| crystal | space group | method | remark | maximum zone-center phonon frequency (no LO-TO splitting) [cm^-1] |
|---|---|---|---|---|
| NNbTa | #129 | rev-vdW-DF2 | without LO-TO splitting | 580 |
| NaH2I | Pmmn | r²SCAN | without LO-TO splitting | 4429 |